Computed values

formula; case; method; remark; result
amorphous In-Ga-Zn oxide (In:Ga:Zn = 4:1:1); O atom (of those within 4 Å) whose 1s level changes most at an O vacancy (charge +2); LAK with a full core hole on r2SCAN geometries; "such values missed their lab check; a learned potential made the glass; some sites include a lasting rearrangement of the glass"; "scatter (1σ) of the shift of the centroid of the O K-edge absorption (over 31 sites) 0.26 eV; shift of the centroid of the O K-edge absorption (relative to the same atom without the defect, mean over the 5 sites where it's bonded to 2 In and 1 Ga) -0.16 eV; shift of the centroid of the O K-edge absorption (relative to the same atom without the defect, mean over the 4 sites where it's bonded to 2 In, 1 Ga and 1 Zn) -0.22 eV; shift of the centroid of the O K-edge absorption (relative to the same atom without the defect, mean over the 5 sites where it's bonded to 3 In) -0.16 eV; shift of the centroid of the O K-edge absorption (relative to the same atom without the defect, mean over the 6 sites where it's bonded to 4 In) -0.21 eV; shift of the centroid of the O K-edge absorption (relative to the same atom without the defect, mean over the 4 sites where it's bonded to 1 In, 1 Ga and 1 Zn) 0.16 eV"
amorphous Ga-Zn oxide (Ga:Zn = 5:1); hydroxyl's O at interstitial H (charge +1); r2SCAN with a full core hole; "such values missed their lab check; a learned potential made the glass; some sites include a lasting rearrangement of the glass"; "scatter (1σ) of the shift of the centroid of the O K-edge absorption (over 33 sites) 0.28 eV; shift of the centroid of the O K-edge absorption (relative to the same atom without the defect, mean over the 24 sites where it's bonded to 2 Ga) 1.06 eV; shift of the centroid of the O K-edge absorption (relative to the same atom without the defect, mean over the 3 sites where it's bonded to 2 Ga and 1 Zn) 0.57 eV; shift of the centroid of the O K-edge absorption (relative to the same atom without the defect, mean over the 4 sites where it's bonded to 1 Ga and 1 Zn) 0.81 eV"